DFT results

We ran DFT (r2SCAN) on the CuAu-I-type MnPd(212) surface and found that its surface energy σ is 1.85 J/m^2.